First-principles data

Calculations on a V_O–NH complex near the m-HfO2(001)/a-SiO2 interface (2.0 Å into the amorphous SiO2 from interface 1) with r²SCAN (remark: one site in one model; the same calculation in HSE06 missed its lab check) yield a (+3/+1) charge transition level above the VBM of monoclinic HfO2 of 1.01 eV and a (+1/0) charge transition level above the VBM of monoclinic HfO2 of 1.15 eV.